C (Fd-3m), Si on C's site next to a vacancy of C, charge 0, spin 1, about D3d symmetry, nucleus: C with 4 C at 1.53 to 1.55 Å, 2.46 Å from the atom with the most spin, mean of 12 alike
functional: r²SCAN on HSE06 geometries
net spin on the atom (in its Voronoi cell): 0.019 electrons

unsupported (110) slab of rutile TiO2 (space group P42/mnm) containing 6 cation layers, 2×1 cell, bare, 1 Mg on Ti sites and 1 O vacancy per 38 Å² cell, dopants in the middle layers
functional: r²SCAN+rVV10
remark: not checked against measurements
mean change on doping in the bond vectors of cation layer 1 (counted from the surface, mean of both faces): 0.02 Å
mean change on doping in the bond vectors of cation layer 2 (counted from the surface, mean of both faces): 0.04 Å
mean change on doping in the bond vectors of cation layer 3 (counted from the surface, mean of both faces): 0.29 Å

Si dangling bond (backed by three C) with P in place of the Si near the interface of nitrided SiO2 on the polar faces of 4H-SiC, 0.7 Å into 4H-SiC from interface 1, Si face (0001) of 4H-SiC against nitrided SiO2
functional: HSE06 hybrid DFT
remark: one site in one model
net spin moment (charge state +2): 0.00 μB
length of the P atom's shortest bond, to C (charge state +2): 1.735 Å
intrinsic atomic orbital (IAO) charge of the P atom (charge state +2): 1.28 e

rhodium monosilicide (RhSi) (P213, No. 198), B20 structure, shear on the (001) plane in the [110] direction, all other stress components relaxed to zero
functional: r2SCAN meta-GGA
strain energy (at 20.1% shear strain): 145.7 meV/atom
strain energy (at 21% shear strain): 156.5 meV/atom
strain energy (at 21.9% shear strain): 167.5 meV/atom
strain energy (at 22.8% shear strain): 178.0 meV/atom
strain energy (at 24.5% shear strain): 197.6 meV/atom